DFT results

r2SCAN meta-GGA run on ZnSiAsP in No. 9 (remark: signs depend on the cell's orientation) finished: e11 = -0.08 C/m2, e12 = -0.01 C/m2, e13 = -0.02 C/m2, e15 = 0.04 C/m2, e24 = -0.03 C/m2, e26 = 0.01 C/m2
r2SCAN+rVV10 and r2SCAN run on Na(H3PO4)(HSO4) in P21 (remark: signs depend on the cell's orientation) finished: e34 = 0.13 C/m2, e36 = -0.12 C/m2
r2SCAN and HSE06 run on La3MnInS7 in No. 173 (remark: signs depend on the cell's orientation) finished: e14 = -0.04 C/m2, e15 = 0.00 C/m2, e31 = -0.02 C/m2, e33 = -1.52 C/m2
r2SCAN meta-GGA run on ZnBe2Te3 in No. 9 (remark: signs depend on the cell's orientation) finished: e31 = 0.10 C/m2, e32 = 0.12 C/m2, e33 = -0.21 C/m2, e35 = 0.00 C/m2
r2SCAN meta-GGA run on In4SnS8 in R3m (remark: signs depend on the cell's orientation) finished: e15 = -0.08 C/m2, e22 = 0.05 C/m2, e31 = -0.13 C/m2, e33 = 0.20 C/m2
r2SCAN meta-GGA run on BaLaZnNbO6 in P1 (remark: signs depend on the cell's orientation) finished: e31 = -0.13 C/m2, e32 = -0.61 C/m2, e33 = -1.45 C/m2, e34 = 0.59 C/m2, e35 = 0.01 C/m2, e36 = 0.08 C/m2
r2SCAN meta-GGA run on Ca3Al3NbSi2O14 in No. 150 (remark: signs depend on the cell's orientation) finished: e11 = -0.32 C/m2, e14 = 0.39 C/m2
r2SCAN meta-GGA run on Ca4AsNSe in I4mm (remark: signs depend on the cell's orientation) finished: e15 = -0.28 C/m2, e31 = 0.29 C/m2, e33 = -0.79 C/m2
r2SCAN meta-GGA run on BeCdSi2P4 in I-4 (remark: signs depend on the cell's orientation) finished: e14 = 0.05 C/m2, e15 = -0.03 C/m2, e31 = 0.02 C/m2, e36 = 0.09 C/m2
r2SCAN+rVV10 and PBEsol+U run on MnGa2Te3S in P1 (remark: signs depend on the cell's orientation) finished: e21 = 0.06 C/m2, e22 = -0.04 C/m2, e23 = 0.03 C/m2, e24 = -0.01 C/m2, e25 = 0.01 C/m2, e26 = -0.01 C/m2
r2SCAN+rVV10 and r2SCAN run on AuAsS in Pca21 (remark: signs depend on the cell's orientation) finished: e15 = -0.01 C/m2, e24 = 0.12 C/m2, e31 = -0.13 C/m2, e32 = 0.12 C/m2, e33 = 0.32 C/m2
r2SCAN meta-GGA run on Na4MgGe2Se6 in C2 (remark: signs depend on the cell's orientation) finished: e14 = -0.03 C/m2, e16 = -0.07 C/m2, e21 = 0.01 C/m2, e22 = -0.04 C/m2, e23 = 0.04 C/m2, e25 = 0.03 C/m2
r2SCAN+rVV10 and r2SCAN run on AsS2 in No. 5 (remark: signs depend on the cell's orientation) finished: e14 = 0.01 C/m2, e16 = 0.15 C/m2, e21 = 0.15 C/m2, e22 = 1.02 C/m2, e23 = 0.06 C/m2, e25 = 0.04 C/m2
r2SCAN+U and HSE06 run on Co3Fe(PO4)4 in No. 6 (remark: signs depend on the cell's orientation) finished: e31 = -0.14 C/m2, e32 = 0.07 C/m2, e33 = 0.37 C/m2, e35 = 0.14 C/m2
r2SCAN+U+rVV10 and HSE06 run on InSnVF6 in No. 1 (remark: signs depend on the cell's orientation) finished: e31 = 0.06 C/m2, e32 = -0.32 C/m2, e33 = -0.13 C/m2, e34 = 0.00 C/m2, e35 = 0.26 C/m2, e36 = 0.07 C/m2
r2SCAN+U and HSE06 run on HfV3O9 in No. 9 (remark: signs depend on the cell's orientation) finished: e11 = -0.17 C/m2, e12 = -0.16 C/m2, e13 = -0.09 C/m2, e15 = -0.07 C/m2, e24 = 0.00 C/m2, e26 = 0.07 C/m2
r2SCAN and HSE06 run on Gd5Y3O12 in I212121 (remark: signs depend on the cell's orientation) finished: e14 = 0.00 C/m2, e25 = 0.00 C/m2, e36 = 0.00 C/m2
r2SCAN+rVV10 and r2SCAN run on ordered AuSe0.5S0.5 in No. 8 (remark: signs depend on the cell's orientation) finished: e31 = -0.09 C/m2, e32 = -0.02 C/m2, e33 = -0.11 C/m2, e35 = -0.11 C/m2
r2SCAN+rVV10 and r2SCAN run on SnGe4Te4Se in No. 160 (remark: signs depend on the cell's orientation) finished: e15 = 2.82 C/m2, e22 = 0.54 C/m2, e31 = -0.03 C/m2, e33 = 2.09 C/m2
r2SCAN meta-GGA run on BaAl2SiS6 in P1 (remark: signs depend on the cell's orientation) finished: e31 = -0.07 C/m2, e32 = -0.03 C/m2, e33 = -0.37 C/m2, e34 = -0.23 C/m2, e35 = -0.03 C/m2, e36 = -0.11 C/m2
r2SCAN+rVV10 and r2SCAN run on ordered SnSe0.25S0.75 in No. 6 (remark: signs depend on the cell's orientation) finished: e11 = 0.17 C/m2, e12 = 0.07 C/m2, e13 = -0.12 C/m2, e15 = -0.04 C/m2, e24 = 0.02 C/m2, e26 = 0.15 C/m2
r2SCAN+rVV10 and r2SCAN run on Ge2P2S6 in No. 7 (remark: signs depend on the cell's orientation) finished: e31 = 0.29 C/m2, e32 = -0.16 C/m2, e33 = -0.26 C/m2, e35 = 0.08 C/m2
r2SCAN meta-GGA run on Aurivillius-phase CaBi2Ta2O9 in No. 36 (remark: signs depend on the cell's orientation) finished: e15 = -0.87 C/m2, e24 = 3.76 C/m2, e31 = 1.54 C/m2, e32 = 2.41 C/m2, e33 = 3.80 C/m2
r2SCAN+rVV10 and r2SCAN run on Ca4Sb2S in No. 122 (remark: signs depend on the cell's orientation) finished: e14 = 0.22 C/m2, e36 = 1.34 C/m2